DFT results

Within DFT-r2SCAN, Sr2AgIn3Al4 (P-4m2) is found to have an average Bader charge of Sr of 1.37 e, an average Bader charge of Ag of -1.02 e, an average Bader charge of In of -1.23 e and an average Bader charge of Al of 0.49 e.